Calculated properties

amorphous In-Ga-Zn-O (In:Ga:Zn = 2:1:2), O atom (neighbours Zn at 1.97 Å (which has 4 O), In at 2.13 Å (5 O), In at 2.20 Å (4 O), In at 2.25 Å (6 O); 3.09 Å from the defect) at an O vacancy holding one H (charge 0; as H on metal; the missing O was bonded to 2 In and 1 Zn; nearest metals Zn at 1.8 Å, In at 2.1 Å, In at 2.4 Å, Zn at 2.9 Å and Ga at 3.6 Å) by r2SCAN (remark: a learned potential made the glass; this form is never the stable one in HSE06) → s-projected atomic spin population (PAW sphere) 0.009 electrons, l = 1 projected spin population in the atom's PAW augmentation sphere 0.109 electrons